Computed values

crystal  theory  remark  nearest-neighbour distance to Ir at the foot of the step [Å]  Bader net atomic charge at the bottom of the step [e]  absolute Hirshfeld spin magnetic moment at the base of the step [Bohr magnetons]
a single Ir adatom at a B step (with a triangular microfacet), with Mg in every second site of its edge, of Ir(111)  r²SCAN+rVV10  the adatom is metastable, as it's lower once it enters or rearranges the surface; the added element's arrangement is assumed  2.46  -0.35  0.12